Simulation summary

| Compound | Symmetry | System | Method | Remark | Result |
|---|---|---|---|---|---|
| O vacancy in the interfacial region of orthorhombic Hf0.5Zr0.5O2(100) on amorphous Al2O3 | - | depth 2.8 Å into o-Hf0.5Zr0.5O2 measured from interface 2, 2 Hf + 2 Zr coordination | r2SCAN meta-GGA | one site in one model; the same calculation in HSE06 missed its lab check | ε(+2/+1) − E_VBM (orthorhombic Hf0.5Zr0.5O2) 3.01 eV; ε(+1/0) − E_VBM (orthorhombic Hf0.5Zr0.5O2) 3.17 eV; ε(0/-1) − E_VBM (orthorhombic Hf0.5Zr0.5O2) 4.31 eV |
| 4H-SiC | - | complex of a vanadium substitutional on silicon and a vacant silicon site, hk configuration on Si sites, total magnetic moment 1 μ_B for q = 0 and 2 μ_B for q = -1 | DD-r²SCAN | the same atoms are lower as another defect; the spin is unsure; may be a broken-symmetry spin state | total mass-weighted distortion ΔQ (0/-1) 0.70 amu^½ Å; largest atomic displacement between the 0 and -1 charge states 0.07 Å |
| MgO | Fm-3m | B on Mg's site next to Sc on Mg's site, charge +2, Cs symmetry | r2SCAN meta-GGA | - | mean B–O distance (defect B to 3 O neighbours) 1.407 Å; total spin moment m_spin 0 μB |
| Ti₁ on bare wurtzite ZnO(10-10) | - | - | DFT (PBEsol) | the same calculation in r2SCAN+rVV10 missed its lab check on barriers; a lower site may have been missed; the adatom is metastable, as it's lower once it enters or rearranges the surface; it may sink or react before it hops | Ea for hopping along the fast-diffusion direction 1.314 eV |
| interstitially incorporated Co in amorphous GeS2 | - | q = +2, ensemble mean over amorphous models, lowest-energy site in each | r2SCAN meta-GGA | this method missed its lab check; a learned potential made the glass; the guest binds to a flaw of the glass in some cells | nearest-neighbor distance of Co 2.22 Å |
| In-Ga-Zn oxide (amorphous, 2:3:1 metal atomic ratio) | - | O atom (bonded to 1 In, 1 Ga and 2 Zn; 2.81 Å from the defect) at interstitial H (charge -1; as a hydroxyl; nearest metals Ga at 2.3 Å, In at 2.7 Å, In at 2.8 Å, In at 3.1 Å and Ga at 3.2 Å) | r2SCAN meta-GGA | such values missed their lab check; a learned potential made the glass; it may ionize in a larger cell; metals trap two of the electrons, and in HSE06 such forms are almost never as stable as charge +1 | oxygen-17 quadrupolar coupling C_Q 2.34 MHz; EFG tensor asymmetry 0.41 |
| zinc-blende GaP | F-43m | N on P's site next to a vacancy of Ga, charge -2, spin 1/2, about C1 symmetry, nucleus: P with 3 Ga at 2.33 to 2.37 Å, 3.44 Å from the atom with the most spin | r²SCAN on HSE06 geometries | the isotropic part lacks core polarization | isotropic ³¹P hyperfine coupling constant 470 MHz; anisotropic part of the ³¹P hyperfine tensor, (A∥ − a_iso)/2 88.2 MHz |
| Al impurity at the Sigma 3 (112) symmetric tilt boundary about [1-10] in bcc W | - | segregation site: most open W, boundary area per solute atom = 0.74 nm² | r2SCAN meta-GGA | this method missed its lab check | solute binding energy relative to a substitutional site in bulk W, negative if bound 0.08 eV |
| amorphous InGaZnO4 surface with 6.9 OH groups per nm² | - | band of the O-H stretch of OH bonded to Ga and In (one mode per cell) at the reacting site after the step O-H* + O-SiH2(NEt2)* → (O)2SiH2* + HNEt2 (earlier: SiH2(NEt2)2 binds at O-H and loses NEt2 as HNEt2), A_cell = 1.2 nm² | r²SCAN+rVV10 | one small patch, and a learned potential made the glass; the product may have lower forms | mean bond distance of the stretching bonds 0.965 Å; axial component of the bond's Cartesian interatomic force constant 48.8 eV/Å² |
| α-AlF3(11-20) | - | reaction Al(NMe2)3* → Al vacancy + Al(NMe2)3(g) at a top Al atom (originally bonded to 5 F), 1.39 nm² cell | rev-vdW-DF2//r²SCAN+rVV10 | not checked against measurements; a state may be metastable | etch product desorption energy 2.84 eV |
| tetragonal rutile SnO2 | - | molybdenum substitutional on tin, overall spin moment 1 μB when the defect charge is +1, 2 μB when it is 0 | HISS | such values missed their lab check | vertical emission energy for recombination of a conduction band electron with the defect in charge state +1 0.15 eV; optical ionization energy (vertical) for electron detrapping from charge 0 2.05 eV; vertical emission energy for recombination of a valence band hole with the defect in charge state 0 2.00 eV; vertical photoionization energy for hole emission from charge state +1 3.90 eV |
| Si-Cl acid hydrolysis of Si(SiH3)3-Cl with H3O⁺ (halogen-etched Si cluster model, aqueous) | - | 1 explicit waters beyond the reactants, c(etchant) = 1 mol/L, direct, no adduct | DLPNO-CCSD(T)/CBS//B3LYP-D4 plus ωB97M-V/SMD solvation | this method missed its lab check; no saddle was found, so a constrained structure stands in for it; with so few waters the separated reactants lie too high, so the etchant seems too reactive | free-energy barrier from the separated reactants for Si–O bond formation and Si–Cl bond cleavage at 25 °C 123.1 kJ mol⁻¹ |
| vapor-phase oxidative addition (OA) step Pt(CH2CHCH2)2 + CH3OH → PtH(CH2CHCH2)2(CH3O) | - | - | PBE0-D3(BJ)//ωB97X-D3(BJ) | the same calculation in ωB97M-V missed its lab check on activation energies | 298 K activation enthalpy for the singlet channel measured from the separated-reactant asymptote 186.1 kJ mol⁻¹ |
| interstitially incorporated Tl in amorphous Al2O3 | - | q = +3, ensemble mean over amorphous models, lowest-energy site in each | r2SCAN meta-GGA | this method missed its lab check; a learned potential made the glass | nearest-neighbor distance of Tl 2.12 Å |
| β-Si3N4(0001):F,NH (6.0 and 6.0 nm⁻²) | - | Hf atom (in C11H13Hf; bonded to 11 C, and to F of the surface) of reacted HfCp2Me2 (split into C11H13FHf (with F from the slab, with no bond to the surface) and CH3 (on Si)), θ = 0.67 nm⁻² | HSE06 ΔSCF on r²SCAN+rVV10 geometries | not checked against measurements; other products may be lower; less sure for a transition metal in a compound | core-level Hf 4f7/2 binding-energy shift (relative to Hf bonded to 12 C in gaseous HfCp2Me2) 0.53 eV |
| the reaction cyclo[CCHCHCHCCHCHCH]* → CHCHCCHCHCHCCH* on Rh(100) | - | - | rev-vdW-DF2 | this method missed its lab check | activation barrier relative to the adsorbed reactant 0.71 eV |
| (010)-oriented monoclinic HfO2 between two (001)-oriented TiN electrodes | - | O atom (bonded to 3 Hf at 2.08 to 2.16 Å and 1 Ti at 2.23 Å; 2.9 Å from the defect's centre; 2.2 Å into the monoclinic HfO2(010) from the electrode's outer plane) at an O vacancy (2.2 Å into the monoclinic HfO2(010) from the electrode's outer plane) in a stack | PBEsol ΔSCF on r²SCAN geometries | atoms' shifts narrowly missed their lab check; one small model of the interface; the stack has a lower, rebuilt form | O 1s CLS vs. the same atom with the defect absent -0.12 eV; O 1s core-level shift in the initial-state approximation, with respect to the same atom in the absence of the defect -0.03 eV; final-state contribution to the O 1s core-level shift relative to the same atom without the defect -0.09 eV |
| β-PbF2(111) | - | ligand transfer F* + SiCl2(CH3)2 → Cl* + SiFCl(CH3)2, which hands Cl to a top Pb atom (originally bonded to 7 F), 1.35 nm² cell | rev-vdW-DF2//r²SCAN+rVV10 | r2SCAN+rVV10 missed its lab check on barriers; a barrierless path may exist; a lower path may exist | Ea from the initial state of the path 0.28 eV; ETS relative to the separated reactants -0.04 eV |
| (101) surface of α-cristobalite SiO2 with a single-silanol density of 4.9 nm⁻² | - | O atom (in ClH2NOV; bonded to V; accepting 2 H bonds from O) of the adsorbed product of the step O-VOCl2* + NH3 → O-VOCl(NH2)* + HCl (earlier: VOCl3 binds at O-H and loses Cl as HCl), θ = 0.61 nm⁻² | HSE06 ΔSCF on r²SCAN+rVV10 geometries | not checked against measurements; the product may have lower forms | O 1s XPS chemical shift referenced to the O atom bonded to V in the free VOCl3 molecule -1.18 eV |
| a single Pd adatom at a B step (with a triangular microfacet) of Ag(111) | - | - | transition-state theory on PBEsol with r²SCAN+rVV10's prefactor | the same calculation in r2SCAN+rVV10 missed its lab check on barriers | hopping rate per path along the step edge, at its foot, at 25 °C 58000 s⁻¹; hopping rate per path along the step edge, at its foot, at 100 °C 1.9e+06 s⁻¹; hopping rate per path along the step edge, at its foot, at 250 °C 1e+08 s⁻¹; hopping rate per path along the step edge, at its foot, at 400 °C 9e+08 s⁻¹ |
| a shorted capacitor of wurtzite Al0.67Sc0.33N (0001) between Mo(110) electrodes | - | 8 cation planes thick, ordered alloy with zigzag chains of the rarer cation, bcc Mo strained to fit the film, single domain, with Ga in place of all the outermost cations at its top interface | PBEsol with a finer k-mesh on r²SCAN+rVV10 geometries | not checked against measurements; an interface reacted | energy difference between the two polarisation directions (upward minus downward) -0.65 J/m^2 |
| (Mg, Zr)-codoped wurtzite AlN (25% and 25% of cation sites, respectively) with alternating doped and undoped basal planes | - | zero stress, Al24Mg12Zr12N48 supercell, homogeneous polarization switching via the layered hexagonal phase | HSE06 on r²SCAN+rVV10 geometries | not checked against measurements | ferroelectric switching barrier 57.3 meV per formula unit |
| the reaction CH3OH* → CH2OH* + H* on Ir(111) precovered with 1.9 (Cp) per nm² | - | 1.61 nm² cell | r²SCAN+rVV10//rev-vdW-DF2 | the same calculation in rev-vdW-DF2 missed its lab check on clean surfaces' barriers; the layer has a lower arrangement that the search missed | activation barrier relative to the adsorbed reactant 0.66 eV; reverse reaction barrier with respect to separately adsorbed products 1.09 eV |
| In-Ga-O in the amorphous phase (In:Ga at. ratio 2:1) | - | Ga atom (with a share of the trapped electrons; neighbours O at 1.87, 1.91 and 1.93 Å; nearest metal In at 2.93 Å; 1.49 Å from the defect) at an O vacancy (charge 0; the missing O was bonded to 1 In and 2 Ga; nearest metals Ga at 1.5 Å, In at 2.1 Å, Ga at 2.1 Å, In at 3.0 Å and In at 3.5 Å) | HSE06 on r²SCAN geometries | such values missed their lab check; a learned potential made the glass | nuclear quadrupole coupling constant C_Q of ⁷¹Ga 20.1 MHz; EFG tensor asymmetry 0.67 |